First-principles data

Compound & System & Theory & Remark & Result \\
\hline
gas-phase reaction AlCl3(PMe3) → AlCl3 + PMe3 & - & PBE0-D3(BJ) & this method missed its lab check & bond dissociation enthalpy at 298 K 163.9 kJ/mol; reaction entropy at 298 K and 1 bar 157 J/(mol K) \\
gas-phase reaction SiF4(AsH3) → SiF4 + AsH3 & - & PBE0-D3(BJ) & not checked against measurements; a ligand is only loosely held & bond dissociation enthalpy at 298 K 3.3 kJ/mol; reaction entropy at 298 K and 1 bar 92 J/(mol K) \\
the gas-phase reaction SiCl3(OiPr) → SiCl3 + OiPr & - & r2SCAN-D4//PBE0-D3(BJ) & not checked against measurements & bond dissociation enthalpy at 298 K 462.8 kJ/mol \\
gas-phase reaction AgH → Ag + H & - & r2SCAN-D4//PBE0-D3(BJ) & not checked against measurements & bond dissociation enthalpy at 298 K 231.3 kJ/mol \\
gas-phase reaction ZrMeCl3 → ZrMeCl2 + Cl & - & ωB97M-V//PBE0-D3(BJ) & not checked against measurements & bond dissociation enthalpy at 298 K 496.8 kJ/mol; Gibbs energy of reaction at 298 K and 1 bar 452 kJ/mol; Gibbs energy of reaction at 500 K and 1 bar 422 kJ/mol; Gibbs energy of reaction at 700 K and 1 bar 392 kJ/mol \\
gas-phase reaction Ti(NMe2)3(OSiH3) → Ti(NMe2)2(OSiH3) + NMe2 & - & ωB97M(2)//PBE0-D3(BJ) & not checked against measurements & bond dissociation enthalpy at 298 K 336.9 kJ/mol \\
gas-phase reaction SiH2(NHMe2) → SiH2 + HNMe2 & - & PBE0-D3(BJ) & not checked against measurements & bond dissociation enthalpy at 298 K 152.0 kJ/mol; reaction entropy at 298 K and 1 bar 157 J/(mol K) \\
gas-phase reaction Sn(nacnac)2 → Sn(nacnac) + nacnac & nacnac: N,N'-dimethyl-2,4-pentanediiminato & r2SCAN-D4//PBE0-D3(BJ) & not checked against measurements & bond dissociation enthalpy at 298 K 279.3 kJ/mol \\
the gas-phase reaction InF3(OMe2) → InF3 + Me2O & - & ωB97M-V//PBE0-D3(BJ) & this method missed its lab check & bond dissociation enthalpy at 298 K 113.7 kJ/mol; Gibbs energy of reaction at 298 K and 1 bar 73 kJ/mol; Gibbs energy of reaction at 500 K and 1 bar 44 kJ/mol; Gibbs energy of reaction at 700 K and 1 bar 14 kJ/mol \\
gas-phase reaction Cu(hfac)2(NH3) → Cu(hfac)2 + NH3 & hfac: hexafluoroacetylacetonato & r2SCAN-D4//PBE0-D3(BJ) & this method missed its lab check & bond dissociation enthalpy at 298 K 57.3 kJ/mol \\
gas-phase reaction CF2Cl2 → CF2Cl + Cl & - & ωB97M(2)//PBE0-D3(BJ) & - & bond dissociation enthalpy at 298 K 339.8 kJ/mol \\
gas-phase reaction Hf(MeCp)Br3 → Hf(MeCp)Br2 + Br & - & CCSD(T)//PBE0-D3(BJ) & not checked against measurements & bond dissociation enthalpy at 298 K 422.8 kJ/mol \\
gas-phase reaction GeMe3(nBu) → GeMe3 + nBu & - & ωB97M-V//PBE0-D3(BJ) & - & bond dissociation enthalpy at 298 K 322.8 kJ/mol; Gibbs energy of reaction at 298 K and 1 bar 265 kJ/mol; Gibbs energy of reaction at 500 K and 1 bar 224 kJ/mol; Gibbs energy of reaction at 700 K and 1 bar 183 kJ/mol \\
gas-phase reaction InCpMe2 → InCpMe + Me & - & ωB97M(2)//PBE0-D3(BJ) & not checked against measurements & bond dissociation enthalpy at 298 K 253.0 kJ/mol \\
gas-phase reaction TiCl4(PH3) → TiCl4 + PH3 & - & r2SCAN-D4//PBE0-D3(BJ) & not checked against measurements & bond dissociation enthalpy at 298 K 16.8 kJ/mol \\
the gas-phase reaction WOCl4(OMe2) → WOCl4 + Me2O & - & PBE0-D3(BJ) & this method missed its lab check & bond dissociation enthalpy at 298 K 59.5 kJ/mol; reaction entropy at 298 K and 1 bar 156 J/(mol K) \\
gas-phase reaction LuCl3 → LuCl2 + Cl & - & r2SCAN-D4//PBE0-D3(BJ) & not checked against measurements & bond dissociation enthalpy at 298 K 508.3 kJ/mol \\
gas-phase reaction BiMe2(iPr) → BiMe2 + iPr & - & ωB97M(2)//PBE0-D3(BJ) & not checked against measurements & bond dissociation enthalpy at 298 K 197.7 kJ/mol \\
gas-phase reaction ZnMe2(NCMe) → ZnMe2 + MeCN & NCMe: acetonitrile & ωB97M-V//PBE0-D3(BJ) & not checked against measurements; a ligand is only loosely held & bond dissociation enthalpy at 298 K 13.7 kJ/mol; Gibbs energy of reaction at 298 K and 1 bar -16 kJ/mol; Gibbs energy of reaction at 500 K and 1 bar -40 kJ/mol; Gibbs energy of reaction at 700 K and 1 bar -64 kJ/mol \\
the gas-phase reaction Ti(CH2tBu)(NMe2)3 → Ti(NMe2)3 + CH2tBu & - & CCSD(T)//PBE0-D3(BJ) & - & bond dissociation enthalpy at 298 K 274.2 kJ/mol \\
gas-phase reaction MgCl(NH2) → MgCl + NH2 & - & r2SCAN-D4//PBE0-D3(BJ) & not checked against measurements & bond dissociation enthalpy at 298 K 324.8 kJ/mol \\
gas-phase reaction Sr(iPr-amd)2 → Sr(iPr-amd) + iPr-amd & iPr-amd: N,N'-diisopropylacetamidinato & ωB97M(2)//PBE0-D3(BJ) & not checked against measurements & bond dissociation enthalpy at 298 K 399.3 kJ/mol \\
gas-phase reaction Cu(acac)(C2H4) → Cu(acac) + C2H4 & acac: acetylacetonato & PBE0-D3(BJ) & this method missed its lab check & bond dissociation enthalpy at 298 K 162.0 kJ/mol; reaction entropy at 298 K and 1 bar 162 J/(mol K) \\
gas-phase reaction Ba(MeCp)2 → Ba(MeCp) + MeCp & - & ωB97M-V//PBE0-D3(BJ) & not checked against measurements & bond dissociation enthalpy at 298 K 369.6 kJ/mol; Gibbs energy of reaction at 298 K and 1 bar 314 kJ/mol; Gibbs energy of reaction at 500 K and 1 bar 273 kJ/mol; Gibbs energy of reaction at 700 K and 1 bar 233 kJ/mol \\